compound  space group  system  theory  remark  result
orthorhombic Nb4W3  Fmmm  -  DFT-r2SCAN  -  calculated VBM–CBM gap 0.00 eV
NiRb2S2  -  (010)-oriented slab, ≈11-Å-thick layer with the outermost S substituted by Te, indices in the ordered crystal's lattice basis  DFT-PBEsol  -  work function Φ 3.73 eV
monoclinic Te4TiZr  C2/m  -  rev-vdW-DF2  -  formation energy -0.80 eV atom⁻¹
CoGaMnNb  -  (110)-oriented slab, thickness ~10 Å, Rh replacing the outermost Co atoms  DFT-PBEsol  -  work function Φ 4.58 eV
monoclinic As2Ga6NPSb2  Pm  -  PET-OMAD-S (machine-learned potential)  -  formation energy -0.12 eV atom⁻¹
Ti2TaMo3  P4mm  (110) surface, 8.9 Å film  r2SCAN+SOC  -  N(E) within ~0.2 eV of E_F 0.931 states/eV per atom
tetragonal AsBa6Br4Cl2Sb  I4/mmm  -  PET-MAD-S 1.6 (machine-learned potential)  -  formation energy -2.27 eV atom⁻¹
orthorhombic As4BGaIn2  Pmm2  neutral O interstitial defect (O_i), relative to the pure elements, supercell of 32 atoms  DFT-r2SCAN  -  defect formation enthalpy ΔH_f -2.53 eV
monoclinic AgAl (1 0 0)  C2/m  8.2 Å thick layer  HSEsol  -  calculated VBM–CBM gap 0.00 eV
KBiSSe  R3m  (11-20) surface, 4.2 Å film  r2SCAN+rVV10  -  specific surface energy 0.34 J/m^2
LaFI2  P63/mmc  sheet, 2 layers  rVV10  -  conduction band minimum below the vacuum level 3.93 eV
monoclinic HfMo2N2Ti  Pm  neutral Hf self-interstitial (Hf_i), 24-atom supercell  SG4  doubtful: the average over energy may be far from the value at the Fermi level itself, and can even change the other way  N(E) within ~0.4 eV of E_F 0.505 states/eV per atom